Simulation summary

compound & system & method & length of the new Si-H bond in the product [Å] \\
\hline
dimer-reconstructed Si(100)-(2×1) surface with each dimer atom capped by one H & etch step H(g) → H (on its neighbour Si), with the surface's Si-Si parted (the first reaction of H• near the Si-Si dimer bond of (*O)(*Si)(*SiH)SiH; O inserted in one of its back bonds), 1.18 nm² cell & r2SCAN+rVV10 & 1.51 \\